monoclinic HfO2 [P21/c], Y on Hf's site, charge +1, spin 1, about C1 symmetry, nucleus: O with 2 Hf at 2.14 to 2.17 Å and 1 Y at 2.36 Å, with the most spin; DD-PBE0 on HSE06 geometries (remark: a lower, rearranged state exists); isotropic ¹⁷O hyperfine coupling a -20.7 MHz; axial ¹⁷O hyperfine coupling b (A∥ = a + 2b) -59.1 MHz; quadrupole coupling eQVzz/h of ¹⁷O -14.2 MHz; net spin on the atom (in its Voronoi cell) 0.794 electrons
alpha-quartz silicon(IV) oxide, point defect Pt_i, charge +1, spin 1/2, about C2 symmetry, nucleus: O with 2 Si at 1.61 to 1.62 Å, 3.28 Å from the atom with the most spin, mean of 2 alike; DD-PBE0 on HSE06 geometries; isotropic ¹⁷O hyperfine coupling a -0.77 MHz; axial ¹⁷O hyperfine coupling b (A∥ = a + 2b) -0.48 MHz; quadrupole coupling eQVzz/h of ¹⁷O -5.62 MHz; net spin on the atom (in its Voronoi cell) 0.002 electrons